First-principles data

According to DFT-r2SCAN, an In atom (bonded to 6 O; 3.66 Å from the defect) at interstitial H (charge -1; as H on metal; nearest metals Zn at 1.8 Å, In at 2.0 Å, Zn at 2.1 Å, Ga at 3.1 Å and Ga at 3.4 Å) in a-InGaZnO4 (cooling rate 3 K/ps) (remark: not checked against measurements; a learned potential made the glass; usually not the lowest form at this charge; includes a lasting rearrangement of the glass; without the cell's charged background, about 0.2 eV higher per unit of positive charge; with the core hole its sign may differ) has an initial-state In 1s binding energy relative to the average for indium in the defect-free film of -0.14 eV and an initial-state indium 1s core-electron binding energy minus that of the same atom without the defect of -0.28 eV.

At the r2SCAN+rVV10 level, HfO2 (polar orthorhombic Pca2₁) doped with Lu on 6.25% of the cation sublattice and charge-balanced by vacancies on 1.56% of O sites (film orientation (001), biaxial strain 0%, alloy model: one Hf30Lu2O63 SQS, domain state: single, tensor axes: 1 = long axis, 3 = P direction from the fluorite reference) (remark: not checked against measurements) shows a d33,eff of a clamped film along the film normal of -3.20 pm/V.

According to ωB97M-V//ωB97X-D3(BJ), the gas-phase dissociation Ta(OEt)5 → Ta(OEt)4 + OEt (remark: not checked against measurements; a structure keeps a stray imaginary mode) has a bond dissociation energy (BDE) at 0 K of 4.43 eV.

According to DFT-r2SCAN, polar orthorhombic (Pca21) ZrO2 with Lu on 12.5% of the cation sites and Nb on 12.5% of the cation sites (stress-free, one quasi-random Zr24Lu4Nb4O64 cell) (remark: not checked against measurements) has a tr(ε∞)/3 of 5.11.

According to PBE0-D3(BJ)//ωB97X-D3(BJ), the gas-phase dissociative ionization e⁻ + Zr(GeH3)Cl3 → Zr(GeH3)Cl2 + Cl⁺ + 2 e⁻ (remark: not checked against measurements) has a thermochemical onset at 0 K of 18.05 eV.

At the ωB97M(2)//PBE0-D3(BJ) level, the gas-phase reaction AlMeF2 → AlMeF + F (remark: not checked against measurements) shows a BDE_298 of 656.1 kJ mol⁻¹.

At the r2SCAN-D4//PBE0-D3(BJ) level, the gas-phase reaction TaCl5(NHMe2) → TaCl5 + HNMe2 (remark: not checked against measurements) shows a BDE_298 of 118.4 kJ mol⁻¹.

At the r2SCAN ΔSCF on r2SCAN+rVV10 geometries level, a C atom (in CH3Al; bonded to 3 H and Al) of reacted AlMe3 (split into CH3Al (on Ru) and 2 × CH3 (on Ru)) on Ru(0001) (clean surface) (surface coverage 0.99 nm⁻²) (remark: its lab check passed, but had no case like this; other products may be lower) shows a C 1s core-electron binding energy (CEBE) from EF on a scale anchored to one measured line of 283.50 eV.